The Co_{Cu} defect in Al2Cu (I4/mcm, no. 140) was studied in r2SCAN meta-GGA (remark: not checked against measurements), where its heat of solution of cobalt (references: bulk Co and bulk Cu) equals -0.53 eV.

One HF molecule in amorphous Si28B6P4O75 (BPSG, 3 B : 2 P : 14 Si) (most favorable site in one cell, center to nearest glass atom 2.52 Å before insertion, shortest contact after insertion 1.61 Å for H–O) was studied in r²SCAN+rVV10 (remark: not checked against measurements; the glass is a bond-switching model; for the intact gas, which may also react with the glass), where its energy of solution from the gas phase (negative if energetically favourable) equals -0.70 eV and its ZPE correction to E_sol equals 0.07 eV.